Calculated properties

DFT (LDA) run on MgSe₂Sn (space group P4/nmm) (remark: doubtful: it includes the strain energy of another functional's geometry) finished: E_f = -0.56 eV atom⁻¹
PET-OMat-S+D3(BJ) (machine-learned potential) run on 1T-HfSe₂ (space group P3̄m1) finished: wavenumber of the lowest-lying optical phonon at the Brillouin zone centre (negative if imaginary) = 88.29 cm⁻¹
DFT-r2SCAN run on wurtz-stannite Cu₂MgSe₄Si, -3% uniaxial strain along [100] finished: average electron effective mass = 0.17 m_0
PET-OMAD-S+D3(BJ) (machine-learned potential) run on α-quartz SiO2 (space group P3221), +1% biaxial strain in the (0001) plane finished: energy relative to the unstrained structure = 0.619 meV atom⁻¹, mean in-plane stress σ∥ (positive = tensile) = 0.791 GPa
MACE-MPA-0 (machine-learned potential) run on Nb₃Si₃W₂ (space group P6₃/mcm) finished: E_f = -0.43 eV atom⁻¹
SevenNet-0 (machine-learned potential) run on PbS₅Zn₄ (space group R3m) finished: wavenumber of the lowest-lying optical phonon at the Brillouin zone centre (negative if imaginary) = -25.56 cm⁻¹
DFT-PBEsol run on Al₂CuO₄ spinel (remark: doubtful) finished: near-Fermi-level density of states (DOS, window half-width ≈ 0.4 eV) = 0.448 states/eV per atom, near-EF spin polarization = -75.95 %, maximum spin magnetic moment on a single atom = 0.635 μB
DFT-PBE run on BiBr₆In, ultrathin sheet, +1.2% biaxial strain in its plane finished: electron affinity (EA) = 4.14 eV